Calculated properties

Nb2SSeTe2 (space group #156), -0.5% (0001) biaxial strain; rVV10; calculated E_gap: 0.00 eV
Ga2SSe2 (space group #160); r²SCAN-L (remark: doubtful: it includes the strain energy of another functional's geometry); E_form: -0.52 eV/atom